DFT results

In3Ga2AsSb4 (space group Cm), (010) surface, 8.9 Å film / DFT (PBEsol) / E_vac − E_CBM: 3.97 eV
KYIn2Cl6 (space group R3), neutral Cl vacancy (site 1 of 2), 30-atom cell / hybrid DFT (HSE06) / calculated maximum gap around the Fermi energy: 2.535 eV / calculated energy gap between occupied and unoccupied states: 1.022 eV / total magnetization of the cell: 1 μ_B / largest on-site spin moment: 0.121 μ_B
rhombohedral Ca₂HgI₄ (space group R3̄m, no. 166), freestanding sheet, layer number N = 1 / DFT-LDA / E_vac − E_CBM: 3.23 eV
orthorhombic V₄Pd (space group Fmmm, no. 69) / DFT (r2SCAN) / mean atomic volume: 13.6 Å³/atom
monoclinic BeZnHg₃Te₅ (space group Pm, no. 6) / WC (remark: doubtful: it includes the strain energy of another functional's geometry) / ΔE_f: -0.16 eV atom⁻¹
tetragonal ScSi₂TaO₈ (space group I4̄, no. 82), Hf substituting for Sc, site fraction 1/4 / DFT-LDA / calculated maximum gap around the Fermi energy: 3.463 eV / calculated energy gap between occupied and unoccupied states: 0.000 eV
Y2RuIn3 (space group P63/mmc), (10-10) surface, 5.0 Å film / DFT (PBEsol) / E_surf: 1.12 J/m^2
triclinic La₂Y₃ScTe₆ (space group P1̄, no. 2), neutral La-on-Y antisite (site 1 of 2), 36-site supercell, all Δμ = 0 relative to the elemental phases / hybrid DFT (HSE06) (remark: doubtful: it includes the strain energy of another functional's geometry) / formation energy: -0.65 eV
Au2Zn2In (space group P4/mbm), neutral In-on-Zn antisite, 30-atom cell, from the pure elements / DFT (PBEsol) / formation energy: 0.36 eV
CrNiP (space group Pnma), (010) surface, 7.0 Å film / DFT (r2SCAN) (remark: not the ground state) / work function Φ: 4.60 eV
trigonal MgAu₂AgAl₂(112̄0) slab (space group P3̄m1, no. 164), 9.0 Å thick layer / DFT-LDA (remark: doubtful: it includes the strain energy of another functional's geometry) / E_surf: 1.17 J/m^2
MgB2F8 (space group C2/m) / rVV10 / ΔE_f: -3.13 eV atom⁻¹
Sc2Pd2Ga (space group Immm), (100) surface, 8.5 Å film / hybrid DFT (HSE06) / work function Φ: 4.06 eV
monoclinic W₂AlGaSe₈ (space group Cm, no. 8) / PET-OMat-S+D3(BJ) (machine-learned potential) / mean atomic volume: 20.9 Å³/atom
Cs2Rb2TeSe (space group Imma) / DFT (PBEsol) / calculated E_g: 1.85 eV
monoclinic Ca₃Pd₂As₄ (space group C2/m, no. 12), neutral Ca-on-Pd antisite, 36 atoms per supercell / rev-vdW-DF2 / density of states within about 0.4 eV of the Fermi energy: 0.281 states/eV per atom
monoclinic FePSe(001) slab (space group P2₁/c, no. 14), 5.3 Å thick layer / DFT (r2SCAN) / E_surf: 0.77 J/m^2
tetragonal BaLaCuO₄ (space group I4mm, no. 107), neutral vacant Cu site, 35 atoms per supercell / DFT (PBEsol) / density of states within about 0.4 eV of the Fermi energy: 0.275 states/eV per atom
cubic Fe₃Si (space group Fm3̄m, no. 225), Na substituting for Fe (next to 4 Fe and 4 Si), site fraction 1/24 / hybrid DFT (HSE06) / density of states within about 0.4 eV of the Fermi energy: 0.311 states/eV per atom / spin polarization near the Fermi level: -37.90 % / total magnetization of the cell: 58.83 μ_B / largest on-site spin moment: 3.051 μ_B
monoclinic K₂HfZrO₆ (space group Cm, no. 8) / r2SCAN+rVV10 / calculated E_g: 3.95 eV
tetragonal Mg₃AgCu₂ (space group P4/mmm, no. 123) / MACE-MPA-0 (machine-learned potential) / mean atomic volume: 16.6 Å³/atom
monoclinic BaCa₇Pb₁₆ (space group Pm, no. 6) / DFT (PBEsol) / mean atomic volume: 30.5 Å³/atom
LuOBr, sheet / optPBE-vdW / VBM depth below vacuum: 7.26 eV
monoclinic BaScAuTe₃(110) slab (space group P2₁/m, no. 11), 11.5 Å thick layer / HSEsol / calculated smallest direct gap: 1.586 eV
orthorhombic LiB₆C (space group Amm2, no. 38) / DFT (r2SCAN) / bulk modulus: 204 GPa
tavorite-type LiCoSO₄F / B1WC / calculated maximum gap around the Fermi energy: 3.504 eV / calculated energy gap between occupied and unoccupied states: 3.504 eV / largest on-site spin moment: 2.746 μ_B
Sc3Pt2Ga3, (10-10) film, about 12 Å thick (on the ordered crystal's own axes) / rev-vdW-DF2 / work function Φ: 3.83 eV
monoclinic Nb₂Zr₂B₃ (space group C2/m, no. 12) / hybrid DFT (HSE06) / ΔE_f: -0.59 eV atom⁻¹
orthorhombic YSc₃Pd₈Cu₄ (space group Immm, no. 71) / DFT (r2SCAN) / mean bond length at the Y site for 12-fold coordination: 2.855 Å
tetragonal La₂Au₄Ga₃Sb (space group P4̄m2, no. 115) / HSE12 / density of states within about 0.4 eV of the Fermi energy: 0.378 states/eV per atom
hexagonal YScCSe (space group P6₃mc, no. 186) / SOGGA / density of states within about 0.2 eV of the Fermi energy: 0.086 states/eV per atom
CaPb₂Br₆, freestanding sheet / hybrid DFT (HSE06) / calculated maximum gap around the Fermi energy: 4.011 eV / calculated energy gap between occupied and unoccupied states: 4.011 eV